First-principles data

In2Ga2BAs5 (I-4m2) was studied in HISS, where its computed band gap equals 0.9 eV.
Nb2IrPd (P4/mmm) was studied in PBEsol, where its mean atomic volume equals 16 A^3/atom.
The neutral H(i) defect in Mg3Pb4Se7 (C2/m) (42-atom cell) was studied in GAM, where its computed largest eigenvalue gap in the neighborhood of the Fermi level equals 1.161 eV and its computed energy gap between occupied and unoccupied states equals 0.000 eV.
The Co(Nb) defect in niobium pentoxide (Nb2O5) (P-1) (1 in 8) was studied in r2SCAN, where its total magnetic moment per cell equals 4 μ_B and its largest single-site spin moment (m_max) equals 2.230 μ_B.
Ir3Si2 (P-3m1) was studied in optB86b-vdW (remark: doubtful: it includes the strain energy of another functional's geometry), where its enthalpy of formation equals -0.6 eV per atom.
Within HSE06, the (010) surface of Mg2HgSe3 (Cc) (6.4 Å film) is found to have an ionisation energy of 6.5 eV.
Within HSE06, a (001)-oriented surface of VIr2Al8 (Immm) (11.1 Å film) is found to have a density of states within about 0.2 eV of the Fermi energy of 0.320 states/eV per atom.
Within HSE06, MgZn5S5Se (P3m1) is found to have a computed largest eigenvalue gap in the neighborhood of the Fermi level of 2.796 eV and a computed energy gap between occupied and unoccupied states of 2.796 eV.